DFT results

SOGGA predicts that tetragonal AgCu₃ [P4/mmm] has a near-Fermi-level density of states (DOS, window half-width ≈ 0.4 eV) of 0.288 states/eV per atom. r²SCAN+rVV10 gives a neutral Pt-site vacancy (V_Pt) (site 3 of 5) in tetragonal TaFePt₁₄ [P4/mmm] (32-atom supercell) a near-Fermi-level density of states (DOS, window half-width ≈ 0.4 eV) of 0.990 states/eV per atom, a spin polarization around the Fermi energy of -4.69 % and a largest on-site spin moment of 3.583 μB. HSE12+SOC gives CaAu2Si2 [I4/mmm] a calculated E_g of 0.00 eV. r²SCAN predicts that neutral Th on the In site (Th_In) in hexagonal ThPtIn [P6̄2m] (27-atom host supercell, chemical potentials taken from the elemental phases) has a formation energy of 1.57 eV. r²SCAN-L predicts that a two-dimensional (2D) nanosheet of InGa₂Te₃ has an electron affinity (EA) of 3.50 eV. r²SCAN predicts that Mg4AuCu2Ga [C2/m] has a near-Fermi-level density of states (DOS, window half-width ≈ 0.4 eV) of 0.275 states/eV per atom. SevenNet-l3i5 (machine-learned potential) gives the (101̄0) face of hexagonal Ti₃Mo₃Ge₂Si [P6̄2m] (12.0 Å thick film) a surface energy γ of 1.86 J/m^2. HSE gives Sb incorporated on the Hf sublattice (Sb_Hf) in cubic Hf₃Zn₃N [Fd3̄m] (substitution level 1/12) a near-Fermi-level density of states (DOS, window half-width ≈ 0.4 eV) of 0.403 states/eV per atom. Stillinger-Weber (force field) gives orthorhombic Cd₃Hg₂SeTe₄ [Imm2] a B_0 of 44 GPa. HSE predicts that the (100) surface of Ta7Mo [I4/mmm] (11.5 Å film) (remark: doubtful: it includes the strain energy of another functional's geometry) has a surface energy γ of 2.66 J/m^2. r²SCAN gives orthorhombic Zr₂TaGe₆ [C222] a near-Fermi-level density of states (DOS, window half-width ≈ 0.2 eV) of 0.277 states/eV per atom. rev-vdW-DF2 gives neutral Zr on the Pt site (Zr_Pt) (next to 3 Se and 3 Te) in trigonal ZrPt₂Se₄Te₂ [P3m1] (36-atom supercell) a near-Fermi-level density of states (DOS, window half-width ≈ 0.4 eV) of 0.272 states/eV per atom.